1. Si₀.₇₈Al₀.₂₂O₀.₅₈₂N₀.₈₇₂ glass: r2SCAN with HSE06's shift (remark: a learned potential made the glass) calculated Tauc gap 5.114 eV, index of refraction (n) for 633 nm light 1.845
2. Sb₂₅Ge₇Te₆₈ glass: r2SCAN with HSE06's shift (remark: a learned potential made the glass; this method failed a lab check: Tauc gap, between like materials) calculated Tauc gap 0.566 eV
3. amorphous Sb49Se51: r2SCAN with HSE06's shift (remark: a learned potential made the glass; this method failed a lab check: Tauc gap, between like materials) calculated Tauc gap 0.923 eV
4. Si₀.₆₅Al₀.₂₁Y₀.₁₄O₁.₂₆N₀.₃₇₆ glass: r2SCAN with HSE06's shift (remark: a learned potential made the glass) calculated Tauc gap 5.345 eV, index of refraction (n) for 633 nm light 1.739